DFT results

Compound, Space group, Case, measured, Method, Remark, Result
orthorhombic Sn₂Cu₃Ag₃, Pmm2, under 10 GPa pressure, -, GGA-PBE, -, "near-Fermi-level density of states (DOS, window half-width ≈ 0.2 eV) 0.256 states/eV per atom"
cubic Al₄SbAs₃, P4̄3m, -, -, GGA-PBE, without LO-TO splitting, top zone-centre optical mode 380 cm⁻¹
orthorhombic SnPbF₄, C222₁, under biaxial strain of +2% in the (010) plane, -, PET-OMAD-S (machine-learned potential), -, energy relative to the unstrained structure 3.529 meV atom⁻¹; mean in-plane stress (negative in compression) 1.532 GPa
trigonal TiS₂, P3̄m1, -, -, r2SCAN+rVV10, doubtful: it includes the strain energy of another functional's geometry, relative energy vs. the Fd3̄m polymorph -9.69 meV atom⁻¹
orthorhombic MnSeO₄, Cmcm, "AFM, alternating (001) planes", "MnSeO4 (α, NiSO4 type, Cmcm): density 4.175 g/cm³ (X-ray density)", r²SCAN, -, mass density 4.183 g/cm³; average nearest-neighbour interatomic distance 1.728 Å
rhombohedral ZnCd₂MgS₄, R3m, -, -, r²SCAN, -, computed minimum vertical band gap 2.075 eV
orthorhombic MoTi₃Si₄, Pmmm, -, -, DFT-LDA, without LO-TO splitting, top zone-centre optical mode 414 cm⁻¹
orthorhombic CsHClF, Ima2, under biaxial strain of -1.5% in the (010) plane, -, GGA-PBEsol, -, lowest Γ-point phonon frequency excluding acoustic modes (imaginary reported as negative) 36.74 cm⁻¹; ε∞ (isotropic average) 2.398; long-wavelength index of refraction (isotropic average) 1.549
tetragonal Hg₂STe, P4̄m2, under biaxial strain of -0.5% in the (001) plane, -, r²SCAN, -, computed band gap 0.0 eV
tetragonal Al₂GaInN₄, I4̄2m, +2.25% [100]/[001] shear strain, -, GGA-PBE, -, average nearest-neighbour interatomic distance 1.953 Å; shortest Ga–neighbor distance in the first coordination shell 1.964 Å; maximum distance from Ga to its first-shell neighbors 1.980 Å
tetragonal Hf₂SrBaO₆, P4/mmm, -, -, GGA-PBE, -, me* 0.49 mₑ
tetragonal AlInP₂, P4̄m2, under biaxial strain of -0.5% in the (001) plane, -, GFN1-xTB (tight binding), -, energy relative to the unstrained structure 0.326 meV atom⁻¹; mean in-plane stress (negative in compression) -0.441 GPa
cubic BiGaSr₂O₆, Fm3̄m, in the Sr₂GaTaO₆ lattice, -, PET-OMat-S (machine-learned potential), -, B0 179 GPa
tetragonal Ti₂LaKO₆, P4/mmm, -, -, vdW-DF, -, computed minimum vertical band gap 2.168 eV
hexagonal MoZrN₂, P6̄m2, -, -, WC, -, B0 248 GPa
MgZn4S4Se, R3m, -, -, HSE, -, computed band gap 2.9 eV